Computed values

According to RPBE//rev-vdW-DF2, the reaction SiBr2* → SiBr* + Br* on Si-terminated tetragonal WSi2(112) has an activation barrier relative to the adsorbed reactant of 0.17 eV and a transition-state energy referenced to the vapour-phase reactant of -1.30 eV. At the RPBE//rev-vdW-DF2 level, the reaction CH3C(CH2)NH2* → CH3C(CH)NH2* + H* on Si-terminated CoSi2(111) shows an activation barrier relative to the adsorbed reactant of 0.69 eV and a transition-state energy referenced to the vapour-phase reactant of 0.32 eV. According to rev-vdW-DF2, CF3CO* dissociation into CF3* and CO* on Rh(111) (remark: this method missed its lab check) has an activation barrier relative to the adsorbed reactant of 1.38 eV. At the rev-vdW-DF2 level, CCHCCHCHO* → CCHCCHCO* + H* on Ru(0001) (remark: this method missed its lab check) shows an activation barrier relative to the adsorbed reactant of 0.17 eV.